First-principles data

According to GGA-PBEsol, CTiV [P3m1, no. 156] (3 + 3 superlattice) has an E_f of -0.57 eV atom⁻¹.
At the optB88-vdW level, CoCuAl2 [Pmc21] shows an E_f of -0.33 eV atom⁻¹.
At the PET-OMat-S (machine-learned potential) level, Ba2HfS2Te2 [I4/mmm, no. 139] shows an E_f of -1.73 eV atom⁻¹.
According to WC, the La-Y-Pd compound LaYPd2 [Amm2, no. 38] (remark: doubtful: it includes the strain energy of another functional's geometry) has an E_f of -0.83 eV atom⁻¹.
According to BLYP+D3(BJ), magnesium mercury sulfide (MgHg4S5) [I-4m2, no. 119] has an E_f of -0.80 eV atom⁻¹.
At the HSE level, Ru2Ni4AlGe5 [I4/mmm] shows an E_f of -0.28 eV atom⁻¹.
According to GGA-PBEsol, the La-Zr-Ni compound LaZrNi2 [Amm2, no. 38] has an E_f of -0.27 eV atom⁻¹.
At the r2SCAN+SOC level, SiGe7 [P-4m2] shows an E_f of 0.01 eV atom⁻¹.
According to r2SCAN+D3(BJ), CuInW2O8 [C2/c] has an E_f of -2.01 eV atom⁻¹.
According to r²SCAN, magnesium zinc oxide (Mg4ZnO5) [I4/m, no. 87] has an E_f of -2.69 eV atom⁻¹.
According to DFT-LDA, CdHg2Zn2S5 [Imm2] (remark: doubtful: it includes the strain energy of another functional's geometry) has an E_f of -0.59 eV atom⁻¹.
According to SCAN, magnesium copper carbide (Mg2Cu6C) [Fm-3m, no. 225] has an E_f of 0.14 eV atom⁻¹.
At the r2SCAN+D3(BJ) level, calcium pyrovanadate [C2/m, no. 12] shows an E_f of -3.02 eV atom⁻¹. In the lab, Ca2V2O7 (P-1) shows a formation enthalpy of -3083.4 kJ/mol (298 K).
At the HSE level, potassium aluminum gallium telluride (K2AlGaTe4) [I-42m, no. 121] shows an E_f of -0.87 eV atom⁻¹.
At the HSE level, ZnAl2Te4 [P-42m] (remark: doubtful: it includes the strain energy of another functional's geometry) shows an E_f of -0.59 eV atom⁻¹.
At the DFT-LDA level, Hg3As2Br2 [P-1, no. 2] shows an E_f of -0.32 eV atom⁻¹.